Q: What does PBEsol give for NaScTe2 [R-3m]?
A: The mean atomic volume is 28.0 Å^3/atom.

Task: estimate the rev-vdW-DF2 result for Au2GeSe3 [#36] (+1.5% biaxial strain in the (100) plane).
Answer: conduction-band effective mass 0.31 m_e

Q: What does PBEsol give for SnGe4S5 [Immm]?
A: The E_form is -0.32 eV per atom.

Q: What does HSE06 give for Zn2MgK3As3O12 [#5]?
A: The theoretical band gap is 5.19 eV.

Task: estimate the r²SCAN result for Ga5N3O3 [#25].
Answer: conduction-band effective mass 0.24 m_e

Q: What does PET-MAD-S 1.6+D3(BJ) (machine-learned potential) give for Ag2AlGaS4 [I-4]?
A: The mean atomic volume is 21.0 Å^3/atom.

Task: estimate the LDA result for β-cristobalite SiO2 [I-42d] (+2.4% biaxial strain in the (100) plane, other dimensions held).
Answer: conduction-band effective mass 0.69 m_e
Experimentally, SiO2 (amorphous) has an electron mass of 0.5 m_e (film, tunnelling effective mass, thermally grown thin oxide, Fowler-Nordheim tunnelling).

Q: What does r²SCAN give for Sm3InO [Pm-3m]?
A: The electronic density of states near the Fermi level (within about 0.2 eV) is 2.972 states/eV per atom, the spin polarization near the Fermi level is 74.90 % and the largest atomic spin magnetic moment is 5.415 μB.